Computed values

* α-cristobalite SiO2(101) with 4.9 single silanols per nm², reaction Al-O-H* + SiH(NMe2)3 → Al-O-SiH(NMe2)2* + HNMe2 (next cycle's ligand exchange; following O-H* + AlMe3 → O-AlMe2* + CH4 and then O-AlMe2* + H2O → O-AlMe(OH)* + CH4 and then O-AlMe(OH)* + H2O → O-Al(OH)2* + CH4; the grafted Al is bonded to one O and one OH of the surface), 1.63 nm² cell: r²SCAN+rVV10 (remark: the starting surface has a lower form) vacuum-aligned highest occupied eigenvalue of the initial slab -7.56 eV, slab LUMO energy relative to vacuum before the reaction step -1.39 eV, E_HOMO (slab, vs. vacuum, after reaction, any gas product removed) -5.19 eV, post-reaction slab LUMO (vs. vacuum, any volatile product removed) -1.44 eV
* clean AlN(11-20), reaction AsH3(g) → AsH2* + H* (dissociative adsorption; AsH2 goes to the Al atom and H to the N atom) at two bonded surface atoms (bare Al and bare N), 1.07 nm² cell: r²SCAN+rVV10 (remark: its k-points omit Γ, so the gap may be too wide) vacuum-aligned highest occupied eigenvalue of the initial slab -6.06 eV, slab LUMO energy relative to vacuum before the reaction step -2.03 eV
* NH₂/NH-terminated β-Si₃N₄(0001) (6.0 NH₂/nm², 6.0 NH/nm²), etch step (*N)2(*NH)Si(CH3) + HCl(g) → (*N)2(*NH)SiCl + CH4(g) (HCl replacing CH3), 1.50 nm² cell: r²SCAN+rVV10 pre-reaction highest occupied energy level of the slab with respect to vacuum -4.31 eV, lowest unoccupied level of the slab relative to the vacuum level before reaction -0.57 eV, highest occupied eigenvalue of the reacted slab, referenced to the vacuum level, with no gas-phase products present -4.51 eV, E_LUMO of the reacted slab (E_vac = 0, any gas product removed) -0.60 eV